DFT results

At the AM05 level, rhombohedral NbTiC (R3m, No. 160) (remark: doubtful: it includes the strain energy of another functional's geometry) shows a ΔEf of -0.61 eV atom⁻¹.

According to HSE06, the (100) orthorhombic GaS surface (Pnnm, No. 58) (10.4 Å film) has an ionization potential (IP) of 6.09 eV. Experiment gives GaS (P63/mmc) an ionisation energy of 6.5 eV.

According to r2SCAN, a (010) film of TaWSi (about 9 Å thick ({100} on the underlying tetragonal axes)) has an electronic density of states near the Fermi level (within about 0.2 eV) of 0.811 states/eV per atom.

At the DD-r²SCANH level, the V_Cl× defect in trigonal BiCdKCl6 (P312, No. 149) (27-atom cell) (remark: doubtful) shows a calculated largest energy gap near the Fermi level of 3.690 eV.